Simulation summary

(cyclopentadienyl)tris(dimethylamido)hafnium adsorbed on (0001)-oriented β-Si3N4 surface exposing 6.0 Si-H sites/nm² and 6.0 NH sites/nm² (slab cell with a surface area of 1.50 nm²) was studied in ωB97M-V//r²SCAN+rVV10 (remark: not checked against measurements), where its molecular adsorption energy (negative if bound) equals -0.91 eV.
TaCl5 adsorbed on a full inhibitor layer of (dimethylamino)trimethylsilane (bound by SiMe3(NMe2) → SiC5H14N* + ½ H2; 1.9 per nm²) on pristine Ru(0001) (slab cell with a surface area of 1.57 nm²) was studied in optB88-vdW//r²SCAN+rVV10 (remark: not checked against measurements; it binds more strongly between the inhibitors; the adsorbed precursor is ionized, so this holds only at about one per cell), where its molecular adsorption energy (negative if bound) equals -0.91 eV.
(cyclopentadienyl)trimethoxohafnium adsorbed on bare C54-TiSi2(001) (1.57 nm² cell) was studied in RPBE//r²SCAN+rVV10 (remark: not checked against measurements; the slab has a lower form), where its molecular adsorption energy (negative if bound) equals -1.03 eV.
Mo(CO)6 adsorbed on a full inhibitor layer of (dimethylamino)dimethyl(octyl)silane (bound by SiMe2(nOct)(NMe2) + H* → SiC10H23* + C2H7N; 2.8 per nm²) on a-SiO2 with a surface OH coverage of 4.1 per nm² (slab cell with a surface area of 1.45 nm²) was studied in r²SCAN+rVV10 (remark: not checked against measurements; one patch of a glass that a learned potential made; the slab has a lower form), where its molecular adsorption energy (negative if bound) equals -0.76 eV.
Within rev-vdW-DF2//r²SCAN+rVV10, bis(ethylcyclopentadienyl)ruthenium adsorbed on hydroxylated rutile SnO2(110), with 4.7 terminal OH and 4.7 bridging OH per nm² (1.29 nm² cell) (remark: not checked against measurements; an electron probably moves on adsorption; sensitive to the slab's thickness) is found to have a molecular adsorption energy (negative if bound) of -0.84 eV.
(ethylcyclopentadienyl)(pyrrolyl)ruthenium adsorbed on a full inhibitor layer of aniline (bound by aniline → C6H6N* + ½ H2; 5.4 per nm²) on pristine Cu(111) (slab cell with a surface area of 1.48 nm²) was studied in rev-vdW-DF2//r²SCAN+rVV10 (remark: not checked against measurements), where its molecular adsorption energy (negative if bound) equals -0.46 eV.
Tris(acetylacetonato)ruthenium adsorbed on disordered RuO2 adlayer on Ru(0001) with surface OH coverage of 3.8 per nm² (model of native RuOx on Ru) (slab cell with a surface area of 1.57 nm²) was studied in RPBE//r²SCAN+rVV10 (remark: not checked against measurements; its electronic state is in doubt; one patch of a glass that a learned potential made), where its molecular adsorption energy (negative if bound) equals 0.84 eV.
MoO2Br2 adsorbed on a full inhibitor layer of (dimethylamino)trimethylsilane (bound by SiMe3(NMe2) → SiC5H14N* + ½ H2; 2.0 per nm²), less one molecule per cell, on pristine W(110) (slab cell with a surface area of 1.48 nm²) was studied in optB88-vdW//r²SCAN+rVV10 (remark: not checked against measurements), where its molecular adsorption energy (negative if bound) equals -4.72 eV.
HfCl4 adsorbed on a full inhibitor layer of aniline (bound by aniline → aniline*; 0.9 per nm²) on F-terminated amorphous Al2O3 (7.2 F nm⁻²) (slab cell with a surface area of 1.11 nm²) was studied in rev-vdW-DF2//r²SCAN+rVV10 (remark: not checked against measurements; one patch of a glass that a learned potential made; the slab has a lower form), where its molecular adsorption energy (negative if bound) equals -1.10 eV.
Within rev-vdW-DF2//r²SCAN+rVV10, Mo(CO)6 adsorbed on bare TiC(100) (1.21 nm² cell) (remark: not checked against measurements) is found to have a molecular adsorption energy (negative if bound) of -1.18 eV.
Within rev-vdW-DF2//r²SCAN+rVV10, tetrakis(dimethylamido)hafnium adsorbed on a full inhibitor layer of pyridine (bound by pyridine → C5H4N* + H*; 2.0 per nm²), less one molecule per cell, on amorphous MoO3 with 4.1 × 10¹⁴ OH/cm² (model of Mo native oxide) (slab cell with a surface area of 1.46 nm²) (remark: not checked against measurements; one patch of a glass that a learned potential made) is found to have a molecular adsorption energy (negative if bound) of -1.08 eV.
Within rev-vdW-DF2//r²SCAN+rVV10, tricarbonyl(trimethylenemethane)ruthenium adsorbed on a full inhibitor layer of (dimethylamino)dimethyl(octyl)silane (bound by SiMe2(nOct)(NMe2) → SiC12H28N* + ½ H2; 1.1 per nm²), less one molecule per cell, on bare TiN(100) surface (slab cell with a surface area of 1.78 nm²) (remark: not checked against measurements; its electronic state is in doubt) is found to have a molecular adsorption energy (negative if bound) of -1.20 eV.
Within optB88-vdW//r²SCAN+rVV10, tetrakis(dimethylamido)hafnium adsorbed on a full inhibitor layer of (dimethylamino)trimethylsilane (bound by SiMe3(NMe2) → SiC5H14N* + ½ H2; 1.9 per nm²), less one molecule per cell, on bare Ir(111) (1.59 nm² cell) (remark: not checked against measurements) is found to have a molecular adsorption energy (negative if bound) of -2.59 eV.
H2 adsorbed on Si(100)-(2×1), with one H on each dimer atom, carrying the product of Si-H* + MoCp2H2 → Si-MoH2(C5H5)* + CpH (slab cell with a surface area of 1.18 nm²) was studied in HSE06-D3(BJ)//r²SCAN+rVV10 (remark: not checked against measurements; the precursor's own reaction is doubtful), where its molecular adsorption energy (negative if bound) equals -0.06 eV.
Within HSE06-D3(BJ)//r²SCAN+rVV10, H2 adsorbed on amorphous HfO2 (6.7 OH/nm²) after the reaction Ru(dmbd)(CO)3 → Ru(dmbd)(CO)2* + CO (slab cell with a surface area of 1.19 nm²) (remark: not checked against measurements; one patch of a glass that a learned potential made; the precursor's own reaction is doubtful) is found to have a molecular adsorption energy (negative if bound) of -0.13 eV.
Within r²SCAN+rVV10, HfCl4 adsorbed on a full inhibitor layer of aniline (bound by aniline + OH* → C6H6N* + H2O; 4.9 per nm²), less one molecule per cell, on hydroxylated w-ZnO(0001) with 5.6 bridging OH nm⁻² (slab cell with a surface area of 1.44 nm²) (remark: not checked against measurements; the polar slab has an unscreened field) is found to have a molecular adsorption energy (negative if bound) of -0.56 eV.